Computed values

Within r2SCAN meta-GGA, Ni located at the Σ7 (321)[-111] symmetrical tilt grain boundary in body-centred cubic Mo (one solute per 0.93 nm² of boundary area) (remark: not checked against measurements) is found to have a surface segregation energy from a substitutional site in bulk Mo, solute at its most stable site on either fracture surface (negative if bound) of -1.26 eV.